Computed values

CdHg3ZnS5 [R3m] by DFT-r2SCAN -> E_f -0.48 eV per atom
ZrNbZn [I4mm] by DFT-HSE06 -> E_f -0.03 eV per atom
chalcopyrite ZnGeSb2 by LAK (remark: doubtful: it includes the strain energy of another functional's geometry) -> E_f -0.08 eV per atom
ZnCdO4 [P21/c] by MACE-MPA-0 (machine-learned potential) -> E_f -0.78 eV per atom
Al2PAs [R-3m] by AM05 (remark: doubtful: it includes the strain energy of another functional's geometry) -> E_f -0.19 eV per atom
CsHSe3 [P21] by DFT-r2SCAN -> E_f -0.50 eV per atom
HfTaNbMo3 [Cmm2] by DFT-HSE06 -> E_f 0.02 eV per atom
Mn4Pd3Pt [P4/mmm] by DFT-r2SCAN (remark: not the ground state) -> E_f -0.54 eV per atom
KNaCdTe2 [I-4m2] by DFT-r2SCAN -> E_f -0.94 eV per atom
Mo2N [P63/mmc] by DFT-PBEsol -> E_f -0.41 eV per atom; vs measured: Mo2N (phase not stated): formation enthalpy = -19.5 kcal/mol (298 K)
NaAlSn2O6 [R3] by DFT-r2SCAN -> E_f -2.19 eV per atom
RbNa4CuO2Se [P4/mmm] by MACE-MPA-0 (machine-learned potential) -> E_f -1.13 eV per atom
InSBr [Pmn21] by rVV10 -> E_f -0.83 eV per atom
Be2Zn3Se5 [R3m] by DFT (LDA) -> E_f -0.69 eV per atom
MoRu7 [P-6m2] by DFT-HSE06 -> E_f 0.03 eV per atom
WOCl3 [Cmcm] by r2SCAN+rVV10 -> E_f -1.32 eV per atom; vs measured: WOCl3 (phase not stated): formation enthalpy = -694.1 kJ/mol, or -1.439 eV/atom (single crystal)